Computed values

InN₆Sc₅ [P6̄m2, No. 187] | TPSS | direction-averaged hole mass mh (harmonic mean) 0.301 m₀
Al₂In₂OS₅ [C2, No. 5], -1% uniaxial strain along [100] | r2SCAN meta-GGA | direction-averaged hole mass mh (harmonic mean) 0.688 m₀ | total energy per atom referenced to zero strain 0.599 meV atom⁻¹ | σ (uniaxial, tension positive) -1.078 GPa
Li₂NbO₆Ta [R3, No. 146] | DFT (PBE) | direction-averaged hole mass mh (harmonic mean) 1.899 m₀
2H-silicon, +0.5% biaxial strain in the (10-10) plane | DFT (PBEsol) (remark: doubtful: the gap is so narrow that the bands may be inverted) | direction-averaged hole mass mh (harmonic mean) 0.260 m₀ [measured: unstrained Si (Fd-3m): hole mass = 0.49 m_e (300 K)]